HfI4 adsorbed on bare molybdenum(110) (supercell area of 1.12 nm²) was studied in r2SCAN+rVV10, where its minimum Hf(molecule)–Mo(surface) distance equals 2.73 Å, its minimum I(molecule)–Mo(surface) distance equals 2.81 Å, its maximum adsorption-induced Hf–I bond stretching in the molecule equals 19 % and its q_Bader of the adsorbed molecule equals -0.82 e.